{"compound": "Sr₃PdGa₃", "space_group": "P1̄, triclinic", "system": "neutral interstitial hydrogen atom, pure-element reservoirs, 28-atom supercell", "method": "r2SCAN+SOC", "remark": "doubtful: it includes the strain energy of another functional's geometry", "E_form [eV]": -0.39}